Simulation summary

formula	system	theory	remark	result
Si-rich a-SiN:H with 13 at.% H (Si52N56H16 model)	reaction Si-N + H2 → Si-H + H-N of one molecule with one Si-N bond, pre-reactive complex, one site selected for low ETS: d(Si–N) = 1.85 Å, CN(attacked Si) = 4 N, CN(leaving N) = 3 Si, angles to the bond 110° and 131°	r2SCAN+rVV10	the glass is a bond-switching model	separation between the Si under attack and the departing N 1.85 Å; Si(attacked)–H(attacking, from the molecule) distance 4.33 Å; distance between the attacking H of the molecule and the transferred H 0.75 Å; distance between the leaving-group nitrogen and the transferring hydrogen 2.80 Å
amorphous phase of Si3N4	reaction Si-N + H2S → Si-SH + H-N of one molecule with one Si-N bond, in the final state of the reaction at Si in 4-fold N coordination, cleaving a typical 1.65 Å bond to N that linked 2 Si at an angle of 129°	r2SCAN+rVV10	a learned potential made the glass; other bonds change too; the attacked bond doesn't fully break	separation between the Si under attack and the departing N 1.73 Å; d(Si–S) between the attacked atom and the S from the molecule 2.19 Å; distance between the S of the molecule and the transferred H 2.36 Å; distance between the leaving-group nitrogen and the transferring hydrogen 1.01 Å
a-SiN:H with 20 at.% H (Si44N62H26 model)	reaction Si-N + HF → Si-F + H-N of one molecule with one Si-N bond, reactant complex, one representative bond of original length 1.8 Å between the attacked Si (bound to 4 N) and the leaving N (bound to 3 Si, at 113° and 140° to the bond)	r2SCAN+rVV10	the glass is a bond-switching model	separation between the Si under attack and the departing N 1.80 Å; d(Si–F) between the attacked atom and the F from the molecule 3.65 Å; distance between the F of the molecule and the transferred H 0.99 Å; distance between the leaving-group nitrogen and the transferring hydrogen 4.43 Å
amorphous Si2N2O	reaction Si-N + H2 → Si-H + H-N of one molecule with one Si-N bond, at one 1.69 Å bond picked as typical, with the attacked Si bonded to 1 O and 3 N, and the leaving N to 3 Si at angles of 90° and 156° to the bond, with the molecule beside it, before it reacts	r2SCAN+rVV10	a learned potential made the glass	separation between the Si under attack and the departing N 1.69 Å; Si(attacked)–H(attacking, from the molecule) distance 3.14 Å; distance between the attacking H of the molecule and the transferred H 0.74 Å; distance between the leaving-group nitrogen and the transferring hydrogen 2.67 Å
a-SiBCN containing 8 at.% H (Si28B24N54C8H10 cell)	reaction Si-N + HF → Si-F + H-N of one molecule with one Si-N bond, at one 1.74 Å bond picked as typical, with the attacked Si bonded to 4 N, and the leaving N to 1 B and 2 Si at angles of 116° and 121° to the bond, with the molecule beside it, before it reacts	r2SCAN+rVV10	the glass is a bond-switching model; other bonds change too	separation between the Si under attack and the departing N 1.76 Å; d(Si–F) between the attacked atom and the F from the molecule 2.48 Å; distance between the F of the molecule and the transferred H 1.01 Å; distance between the leaving-group nitrogen and the transferring hydrogen 2.63 Å
hydrogenated amorphous silicon carbon nitride (SiCN:H) with 39 at.% H (model composition Si36N22C28H54)	reaction Si-N + H2O → Si-OH + H-N of one molecule with one Si-N bond, reactant complex, one representative bond of original length 1.72 Å between the attacked Si (bound to 4 N) and the leaving N (bound to 3 Si, at 120° and 127° to the bond)	r2SCAN+rVV10	the glass is a bond-switching model	separation between the Si under attack and the departing N 1.72 Å; d(Si–O) between the attacked atom and the O from the molecule 4.72 Å; distance between the O of the molecule and the transferred H 0.97 Å; distance between the leaving-group nitrogen and the transferring hydrogen 4.00 Å
hydrogenated amorphous silicon carbon nitride (SiCN:H) with 21 at.% H (model composition Si46N32C26H28)	reaction Si-N + HF → Si-F + H-N of one molecule with one Si-N bond, at one 1.81 Å bond picked for a low transition state, with the attacked Si bonded to 2 N and 2 C, and the leaving N to 3 Si at angles of 95° and 130° to the bond, in the product	r2SCAN+rVV10	the glass is a bond-switching model	separation between the Si under attack and the departing N 2.75 Å; d(Si–F) between the attacked atom and the F from the molecule 1.63 Å; distance between the F of the molecule and the transferred H 1.76 Å; distance between the leaving-group nitrogen and the transferring hydrogen 1.01 Å